DFT results

gaseous Ge(OiPr), name: isopropoxogermanium; ωB97M-V//ωB97X-D3(BJ) (remark: not checked against measurements); adiabatic EA 0.63 eV
gaseous 1,3-C4F6, name: hexafluoro-1,3-butadiene; PBE0-D3(BJ)//ωB97X-D3(BJ) (remark: this method's mean absolute error is over its lab check's limit); adiabatic EA 0.41 eV
gaseous Si(CH2tBu)F3, name: trifluoro(neopentyl)silane; ωB97M-V//ωB97X-D3(BJ) (remark: the ion is at best metastable; a dipole-bound anion wouldn't show in this basis); adiabatic EA -0.87 eV
gaseous CoI, name: cobalt monoiodide; r²SCAN-D4//ωB97X-D3(BJ) (remark: not checked against measurements; a ground state's spin is unsure); adiabatic EA 1.69 eV
gaseous SiMe(NC4H8), name: methyl(pyrrolidino)silicon; B2GP-PLYP-D3(BJ)//ωB97X-D3(BJ) (remark: not checked against measurements; more diffuse functions might bind the anion more; the ion is at best metastable); adiabatic EA -0.16 eV; vertical photodetachment energy of the anion 0.15 eV
gaseous MoCl2(OtBu), name: (tert-butoxo)dichloromolybdenum; ωB97M-V//ωB97X-D3(BJ) (remark: not checked against measurements); adiabatic EA 1.66 eV
gaseous La(NHMe)2, name: bis(methylamido)lanthanum; ωB97M-V//ωB97X-D3(BJ) (remark: not checked against measurements); adiabatic EA 0.64 eV
gaseous Si(iBu)Cl2, name: dichloro(isobutyl)silicon; r²SCAN-D4//ωB97X-D3(BJ) (remark: this method's mean absolute error is over its lab check's limit); adiabatic EA 2.00 eV
gaseous CuCl(C2Me2), name: (2-butyne)chlorocopper; PBE0-D3(BJ)//ωB97X-D3(BJ) (remark: not checked against measurements); adiabatic EA 0.56 eV; vertical photodetachment energy of the anion 2.38 eV
gaseous CHF2CN, name: difluoroacetonitrile; PBE0-D3(BJ)//ωB97X-D3(BJ) (remark: not checked against measurements; the ion is at best metastable; a dipole-bound anion wouldn't show in this basis); adiabatic EA with a considerably stretched optimized anion -0.05 eV
gaseous Mo(CO), name: carbonylmolybdenum; r²SCAN-D4//ωB97X-D3(BJ) (remark: not checked against measurements; a ground state's spin is unsure); adiabatic EA 0.76 eV; vertical photodetachment energy of the anion 0.76 eV
gaseous MgCp2, name: bis(cyclopentadienyl)magnesium; B2GP-PLYP-D3(BJ)//ωB97X-D3(BJ) (remark: not checked against measurements; the ion is at best metastable); adiabatic EA -0.33 eV; vertical photodetachment energy of the anion 1.07 eV
gaseous CHFCl, name: chlorofluoromethyl radical; r²SCAN-D4//ωB97X-D3(BJ) (remark: this method's mean absolute error is over its lab check's limit); adiabatic EA 0.93 eV
gaseous SiH(NMe3), name: hydrido(trimethylamine)silicon; ωB97M-V//ωB97X-D3(BJ) (remark: not checked against measurements; a ground state's spin is unsure); AEA (anion consists of loosely bound fragments) 0.02 eV
gaseous TeHF, name: fluorohydridotellurium; B2GP-PLYP-D3(BJ)//ωB97X-D3(BJ); adiabatic EA 1.16 eV
gaseous HO2, name: hydroperoxyl radical; r²SCAN-D4//ωB97X-D3(BJ) (remark: this method's mean absolute error is over its lab check's limit); adiabatic EA 0.76 eV